amorphous phase of InGaZnO4 (3 K/ps quench), Ga atom (bonded to 4 O at 1.82 to 1.86 Å), quenched sample no. 4, free of defects | r²SCAN with semicore states (remark: such values missed their lab check; a learned potential made the glass; the sign means little, as η is near 1) | NQCC C_Q for Ga-71 -15.9 MHz